DFT results

At the PBE level, orthorhombic W2MoSi6 (space group C222, No. 21) (remark: doubtful: it includes the strain energy of another functional's geometry) shows a heat of formation of -0.33 eV per atom.
At the RPBE level, CeSnO4 (space group C2/c) (remark: doubtful: it includes the strain energy of another functional's geometry) shows a heat of formation of -2.25 eV per atom.